First-principles data

transition-state theory on optB88-vdW//r2SCAN+rVV10 (no better than guessing on published processes) predicts that the initial uptake of tricarbonyl(trimethylenemethane)ruthenium after the inhibitor benzotriazole (100 Pa; a layer with a one-molecule gap in each cell wherever it stays) on clean Ru(0001) vs. SiOCH modelled as methylated a-SiO$_2$ with 2.8 Si-CH$_3$/nm² and 1.4 OH/nm² (precursor at 10 Pa) (remark: r2SCAN+rVV10 missed its lab check on sticking probabilities; first steps on ideal surfaces, not a film's selectivity; one patch of a glass that a learned potential made; the limits are for a further step that takes 1 s or no time; the slab may have a lower form; this approach missed its lab check on selectivity; uptake on Ru(0001) may be too high; uptake on SiOCH may be too low) has a lower bound on the orders of magnitude by which uptake is faster on Ru(0001) than on SiOCH at 250 °C of 7.5, a lower bound on the orders of magnitude by which uptake is faster on Ru(0001) than on SiOCH at 350 °C of 7.0, an upper limit of log10(R_Ru(0001)/R_SiOCH) for uptake at 250 °C of 9.1 and an upper limit of log10(R_Ru(0001)/R_SiOCH) for uptake at 350 °C of 10.5.